Simulation summary

formula  system  functional  remark  result
amorphous Al2O3 with 7.2 OH/nm²  reaction [C6H5N]H* + MoO2(acac)2 → [C6H5N]MoO2(acac)* + Hacac (MoO2(acac)2 = bis(acetylacetonato)dioxomolybdenum) at a full inhibitor layer of aniline (bound by aniline + OH* → C6H6N* + H2O; 4.5 per nm²), less one molecule per cell,, in-plane cell area 1.11 nm², pressure of the gas 10 Pa  transition-state theory on rev-vdW-DF2//r2SCAN+rVV10  not checked against measurements; crowded by its periodic images; one patch of a glass that a learned potential made; the slab has a lower form; with estimated vibrations  Ea(from adsorbed state, 250 °C) in the Arrhenius rate law 1.59 eV; log10 of the first-order rate constant for reaction of the adsorbed species, in s⁻¹, at 250 °C -5.0
bare Co(0001)  reaction C6H9* + H2O → hexyne + OH* at a full inhibitor layer of 3-hexyne (bound by hexyne → C6H9* + ½ H2; 3.4 per nm²), 1.47 nm² cell, gas at 10 Pa  transition-state theory on optB88-vdW//r2SCAN+rVV10  r2SCAN+rVV10 missed its lab check on layers' densities and losses; a higher saddle may lie on the way  Ea(from adsorbed state, 250 °C) in the Arrhenius rate law 0.89 eV; log10 of the first-order rate constant for reaction of the adsorbed species, in s⁻¹, at 250 °C 1.5; log10 of the rate constant of the reverse reaction in s⁻¹ at 250 °C 4.4; log10 γ (γ = reaction probability per collision) at 250 °C -10.8
bare tungsten(110)  reaction HfCl4 → HfCl3* + Cl* at a full inhibitor layer of 3-hexyne (bound by hexyne → C6H9* + ½ H2; 3.4 per nm²), less one molecule per cell,, in-plane cell area 1.48 nm², pressure of the gas 10 Pa  transition-state theory on optB88-vdW//r2SCAN+rVV10  not checked against measurements; from a constrained structure, not a true saddle; the top may be a constrained point on the way into the layer; with estimated vibrations  Ea(from adsorbed state, 250 °C) in the Arrhenius rate law 0.26 eV; log10 of the rate constant of the reverse reaction in s⁻¹ at 250 °C 1.0
bare copper(111)  reaction [C3H7O]* + Hf(NMe2)4 → NMe2* + [C3H7O]Hf(NMe2)3 (Hf(NMe2)4 = tetrakis(dimethylamido)hafnium) at a full inhibitor layer of isopropanol (bound by iPrOH → C3H7O* + ½ H2; 3.4 per nm²), less one molecule per cell,, in-plane cell area 1.48 nm², pressure of the gas 10 Pa  transition-state theory on optB88-vdW//r2SCAN+rVV10  not checked against measurements; from a constrained structure, not a true saddle; the products lie above the transition state; the top may be a constrained point on the way into the layer; with estimated vibrations  Ea(from adsorbed state, 250 °C) in the Arrhenius rate law 0.86 eV; log10 of the first-order rate constant for reaction of the adsorbed species, in s⁻¹, at 250 °C 1.6; log10 of the rate constant of the reverse reaction in s⁻¹ at 250 °C 3.6; log10 γ (γ = reaction probability per collision) at 250 °C -7.6
hydroxylated (0001) surface of hexagonal La2O3 with 10.0 OH groups per nm²  reaction [C4H9S]* + MoO2Cl2 → Cl* + [C4H9S]MoO2Cl at a full inhibitor layer of butanethiol (bound by BuSH + OH* → C4H9S* + H2O; 5.8 per nm²), in-plane cell area 1.20 nm², pressure of the gas 10 Pa  transition-state theory on HSE06-D3(BJ)//r2SCAN+rVV10  not checked against measurements; from a constrained structure, not a true saddle; the constraint may raise the top; the slab has a lower form; the surface has many forms, and lower ones may exist; with estimated vibrations  Ea(from adsorbed state, 400 °C) in the Arrhenius rate law 1.05 eV; log10 of the first-order rate constant for reaction of the adsorbed species, in s⁻¹, at 400 °C 3.4; log10 γ (γ = reaction probability per collision) at 400 °C -11.5
TiN(111) with a full layer of O in the places of the next N, and H on one O in three, carrying the product of O-H* + WCl5 → O-WCl4* + HCl  reaction WCl4* + H2 → WHCl3* + HCl, in-plane cell area 0.93 nm², pressure of the gas 10 Pa  transition-state theory on rev-vdW-DF2//r2SCAN+rVV10  not checked against measurements; a lower path may exist; the precursor's own reaction is doubtful  Ea(from adsorbed state, 250 °C) in the Arrhenius rate law 0.97 eV; log10 of the first-order rate constant for reaction of the adsorbed species, in s⁻¹, at 250 °C 3.5; log10 of the rate constant of the reverse reaction in s⁻¹ at 250 °C 12.5; log10 γ (γ = reaction probability per collision) at 250 °C -13.4
model native oxide of W (amorphous WO3, 4.1 OH per nm²) bearing O-MoO2Br* from O-H* + MoO2Br2 → O-MoO2Br* + HBr  reaction MoO2Br* + H2 → MoHO2* + HBr, in-plane cell area 1.46 nm², pressure of the gas 10 Pa  transition-state theory on rev-vdW-DF2//r2SCAN+rVV10  not checked against measurements; one patch of a glass that a learned potential made  Ea(from adsorbed state, 250 °C) in the Arrhenius rate law 1.03 eV; log10 of the first-order rate constant for reaction of the adsorbed species, in s⁻¹, at 250 °C 0.1; log10 of the rate constant of the reverse reaction in s⁻¹ at 250 °C 11.3; Arrhenius desorption energy E_des of the gaseous product, T = 250 °C 0.23 eV; log10 k_des (k_des in s⁻¹) for the gaseous product at 250 °C 11.9; log10 γ (γ = reaction probability per collision) at 250 °C -12.4
4H-SiC(0001) surface with one OH group bonded to each topmost Si  reaction O-H* + Hf(NEtMe)4 → O-Hf(NEtMe)3* + HNEtMe (Hf(NEtMe)4 = tetrakis(ethylmethylamido)hafnium), in-plane cell area 1.80 nm², pressure of the gas 10 Pa  transition-state theory on optB88-vdW//r2SCAN+rVV10  r2SCAN+rVV10 missed its lab check on sticking probabilities; on the hexagonally stacked one of this polytype's two terraces  Ea(from adsorbed state, 250 °C) in the Arrhenius rate law 0.07 eV; log10 of the first-order rate constant for reaction of the adsorbed species, in s⁻¹, at 250 °C 11.8; log10 of the rate constant of the reverse reaction in s⁻¹ at 250 °C 11.3; log10 γ (γ = reaction probability per collision) at 250 °C 0.0
amorphous SiO2 with 4.1 OH/nm²  reaction C4H11O2Si* + H2O → C4H12O3Si + H* at a full inhibitor layer of butyltrihydroxysilane (bound by Si(nBu)(OH)3 + H* → SiC4H11O2* + H2O; 2.8 per nm²), in-plane cell area 1.45 nm², pressure of the gas 10 Pa  transition-state theory on HSE06-D3(BJ)//r2SCAN+rVV10  r2SCAN+rVV10 missed its lab check on layers' densities and losses; one patch of a glass that a learned potential made; the slab has a lower form  Ea(from adsorbed state, 250 °C) in the Arrhenius rate law 1.66 eV; log10 of the first-order rate constant for reaction of the adsorbed species, in s⁻¹, at 250 °C -4.6; log10 of the rate constant of the reverse reaction in s⁻¹ at 250 °C 1.5; Arrhenius desorption energy E_des of the gaseous product, T = 250 °C 1.19 eV; log10 k_des (k_des in s⁻¹) for the gaseous product at 250 °C 8.4; log10 γ (γ = reaction probability per collision) at 250 °C -14.5
amorphous MoO3 with 4.1 OH per nm² (a model of molybdenum's native oxide)  reaction O-H* + Ru(EtCp)2 → O-Ru(EtCp)* + EtCpH (Ru(EtCp)2 = bis(ethylcyclopentadienyl)ruthenium) at a full inhibitor layer of pyridine (bound by pyridine → C5H4N* + H*; 2.0 per nm²), less one molecule per cell,, 1.46 nm² cell, gas at 10 Pa  transition-state theory on rev-vdW-DF2//r2SCAN+rVV10  not checked against measurements; a structure isn't fully relaxed; from a constrained structure, not a true saddle; one patch of a glass that a learned potential made; with estimated vibrations  Ea(from adsorbed state, 250 °C) in the Arrhenius rate law 1.09 eV; log10 of the first-order rate constant for reaction of the adsorbed species, in s⁻¹, at 250 °C 2.7; log10 of the rate constant of the reverse reaction in s⁻¹ at 250 °C 11.9; log10 γ (γ = reaction probability per collision) at 250 °C -10.6
bare ruthenium(0001)  reaction Ru(EtCp)(dmpd) → C14H19Ru* + H* (by C-H scission; Ru(EtCp)(dmpd) = (2,4-dimethylpentadienyl)(ethylcyclopentadienyl)ruthenium) at a full inhibitor layer of ethanol (bound by EtOH → C2H5O* + ½ H2; 5.7 per nm²), in-plane cell area 1.57 nm², pressure of the gas 10 Pa  transition-state theory on r2SCAN+rVV10  not checked against measurements; an unconfirmed saddle; the inhibitors move aside, over an unknown barrier; with estimated vibrations  Ea(from adsorbed state, 250 °C) in the Arrhenius rate law 1.46 eV; log10 of the pre-exponential factor for the reaction from the adsorbed state in s⁻¹ at 250 °C 14.0; log10 of the first-order rate constant for reaction of the adsorbed species, in s⁻¹, at 250 °C -0.1; log10 of the rate constant of the reverse reaction in s⁻¹ at 250 °C 8.6; log10 γ (γ = reaction probability per collision) at 250 °C -14.2
wurtzite CoO(0001) with 5.7 bridging OH per nm² (a model of cobalt's native oxide)  reaction C4H12NOSi* + H2 → C4H13NOSi + H* at a full inhibitor layer of bis(dimethylamino)dimethylsilane (bound by SiMe2(NMe2)2 + H* → SiC4H12N* + C2H7N; 2.8 per nm²), 1.40 nm² cell, gas at 10 Pa  transition-state theory on HSE06-D3(BJ)//r2SCAN+rVV10  r2SCAN+rVV10 missed its lab check on layers' densities and losses  Ea(from adsorbed state, 250 °C) in the Arrhenius rate law 0.77 eV; log10 of the first-order rate constant for reaction of the adsorbed species, in s⁻¹, at 250 °C 2.0; log10 of the rate constant of the reverse reaction in s⁻¹ at 250 °C 12.7; Arrhenius desorption energy E_des of the gaseous product, T = 250 °C 1.01 eV; log10 k_des (k_des in s⁻¹) for the gaseous product at 250 °C 10.3; log10 γ (γ = reaction probability per collision) at 250 °C -12.2
bare Mo(110)  reaction MoO2Cl2 → MoOCl2* + O* at a full inhibitor layer of octylphosphonic acid (bound by OctPO3H2 → PC8H18O3* + ½ H2; 5.9 per nm²), 1.54 nm² cell, gas at 10 Pa  transition-state theory on rev-vdW-DF2//r2SCAN+rVV10  not checked against measurements; a structure isn't fully relaxed; from a constrained structure, not a true saddle; the inhibitors move aside, over an unknown barrier; with estimated vibrations  Ea(from adsorbed state, 400 °C) in the Arrhenius rate law 4.33 eV; log10 of the first-order rate constant for reaction of the adsorbed species, in s⁻¹, at 400 °C -20.9; log10 γ (γ = reaction probability per collision) at 400 °C -34.5
(-111) facet of monoclinic HfO2 bearing 2.3 terminal and 2.3 bridging hydroxyl (OH) groups per square nanometer  reaction O-H* + MoO2Cl2 → O-MoO2Cl* + HCl at a full inhibitor layer of (dimethylamino)trimethylsilane (bound by SiMe3(NMe2) + H* → SiC3H9* + C2H7N; 3.1 per nm²), less one molecule per cell,, in-plane cell area 1.31 nm², pressure of the gas 10 Pa  transition-state theory on HSE06-D3(BJ)//r2SCAN+rVV10  not checked against measurements; a lower path may exist; from a constrained structure, not a true saddle; the reference layer relaxed to a lower form; the top may be a constrained point on the way into the layer; with estimated vibrations  Ea(from adsorbed state, 400 °C) in the Arrhenius rate law 1.83 eV; log10 of the first-order rate constant for reaction of the adsorbed species, in s⁻¹, at 400 °C -0.9; log10 of the rate constant of the reverse reaction in s⁻¹ at 400 °C 5.6; log10 γ (γ = reaction probability per collision) at 400 °C -3.2
bare NiSi(010) surface, indexed in Pnma with b as the shortest axis  reaction Mo(CO)6 → MoC5O5* + CO*, in-plane cell area 1.13 nm², pressure of the gas 10 Pa  transition-state theory on r2SCAN+rVV10  this method missed its lab check on sticking probabilities; the slab has a lower form  Ea(from adsorbed state, 250 °C) in the Arrhenius rate law 1.23 eV; log10 of the pre-exponential factor for the reaction from the adsorbed state in s⁻¹ at 250 °C 14.9; log10 of the first-order rate constant for reaction of the adsorbed species, in s⁻¹, at 250 °C 3.1; log10 of the rate constant of the reverse reaction in s⁻¹ at 250 °C -4.5; log10 of the site-normalized forward reaction rate in s⁻¹ at 250 °C, treating the reaction as irreversible 1.7
bare WC(0001), ending in W  reaction HfCl4 → HfCl3* + Cl* at a full inhibitor layer of aniline (bound by aniline → C6H6N* + ½ H2; 3.4 per nm²), 0.88 nm² cell, gas at 10 Pa  transition-state theory on optB88-vdW//r2SCAN+rVV10  not checked against measurements; the inhibitors move aside, over an unknown barrier; the layer has a lower form; with estimated vibrations  Ea(from adsorbed state, 250 °C) in the Arrhenius rate law 1.20 eV; log10 of the first-order rate constant for reaction of the adsorbed species, in s⁻¹, at 250 °C 1.6; log10 of the rate constant of the reverse reaction in s⁻¹ at 250 °C -7.9; log10 γ (γ = reaction probability per collision) at 250 °C -7.4
Si0.5Ge0.5(100) whose mixed Si-Ge dimers bear OH on Si and H on Ge, on alternating sides of the row  reaction Ru(tmm)(CO)3 → Ru(tmm)(CO)2* + CO (Ru(tmm)(CO)3 = tricarbonyl(trimethylenemethane)ruthenium) at a full inhibitor layer of (dimethylamino)trimethylsilane (bound by SiMe3(NMe2) + H* → SiC3H9* + C2H7N; 3.3 per nm²), less one molecule per cell,, in-plane cell area 1.22 nm², pressure of the gas 10 Pa  transition-state theory on optB88-vdW//r2SCAN+rVV10  not checked against measurements; a spectator ligand has slipped on or left its metal; from a constrained structure, not a true saddle; one random arrangement of the alloy; the constraint may raise the top; the true top may be higher; with estimated vibrations  Ea(from adsorbed state, 250 °C) in the Arrhenius rate law 1.92 eV; log10 of the first-order rate constant for reaction of the adsorbed species, in s⁻¹, at 250 °C -6.4; log10 γ (γ = reaction probability per collision) at 250 °C -17.9
non-crystalline Si3N4 with 4.3 surface NH2 and 4.3 surface NH per square nanometer  reaction [C8H17O3P]H* + Hf(NMe2)4 → [C8H17O3P]Hf(NMe2)3* + HNMe2 (Hf(NMe2)4 = tetrakis(dimethylamido)hafnium) at a full inhibitor layer of octylphosphonic acid (bound by OctPO3H2 + NH2* → PC8H18O3* + NH3; 4.3 per nm²), in-plane cell area 1.16 nm², pressure of the gas 10 Pa  transition-state theory on r2SCAN+rVV10  not checked against measurements; from a constrained structure, not a true saddle; its edge-sharing tetrahedra may be unusually reactive; one patch of a glass that a learned potential made; the slab has a lower form; with estimated vibrations  Ea(from adsorbed state, 250 °C) in the Arrhenius rate law 3.84 eV; log10 of the pre-exponential factor for the reaction from the adsorbed state in s⁻¹ at 250 °C 8.6; log10 of the first-order rate constant for reaction of the adsorbed species, in s⁻¹, at 250 °C -28.4; log10 γ (γ = reaction probability per collision) at 250 °C -42.6
Cu2O(100) with 5.6 bridging OH per nm² (a model of copper's native oxide), carrying the product of O-H* + RuCpEt(CO)2 → O-RuEt(CO)2* + CpH  reaction RuEt(CO)2* + H2 → RuH(CO)2* + C2H6, in-plane cell area 1.43 nm², pressure of the gas 10 Pa  transition-state theory on r2SCAN+rVV10  not checked against measurements; a higher saddle may lie on the way; the path was followed in a higher electronic state; the precursor's own reaction is doubtful  Ea(from adsorbed state, 250 °C) in the Arrhenius rate law 1.07 eV; log10 of the pre-exponential factor for the reaction from the adsorbed state in s⁻¹ at 250 °C 10.4; log10 of the first-order rate constant for reaction of the adsorbed species, in s⁻¹, at 250 °C 0.0; log10 γ (γ = reaction probability per collision) at 250 °C -12.7